Calculated properties

AlCoNa2F7 (Imma) was studied in r²SCAN, where its total magnetic moment per atom equals 0.0 μB per atom.

Within PBEsol, VW2HfO8 (P-4m2) is found to have a total magnetic moment per atom of 0.0 μB per atom.

Within PBE, ReSnSe4 (P2/m) (remark: doubtful: the run may have ended in a false, metastable or unconverged electronic or spin state) is found to have a total magnetic moment per atom of 0.2 μB per atom.

Ni4Fe3YO12 (Im-3) was studied in PBE+U, where its total magnetic moment per atom equals 0.2 μB per atom.

Within PBE+U, Al2CrLi3O6 (P21/c) is found to have a total magnetic moment per atom of 0.2 μB per atom.

VPtS2Se2 (C2/m) was studied in PBE+D3(BJ), where its total magnetic moment per atom equals 0.2 μB per atom.

Within rev-vdW-DF2, MnPtBi (P42/mmc) is found to have a total magnetic moment per atom of 1.5 μB per atom.

body-centered cubic Ni was studied in r²SCAN, where its total magnetic moment per atom equals 0.6 μB per atom. Measurements on Ni (bcc, Im-3m) find a saturation moment per atom of 0.52 μB (film under 3.5 nm thick on GaAs(001)).

Within RPBE, Cu3Co3Fe2 (P-4m2) is found to have a total magnetic moment per atom of 1.3 μB per atom.

Within PBE, Co2Cu7P3 (P-3c1) is found to have a total magnetic moment per atom of 0.0 μB per atom.

Within PBE, ZnZr2Ti (R-3m) is found to have a total magnetic moment per atom of 0.0 μB per atom.

Mn3Ba2As2O2 (I4/mmm) was studied in HSEsol (remark: not the ground state), where its total magnetic moment per atom equals 1.1 μB per atom.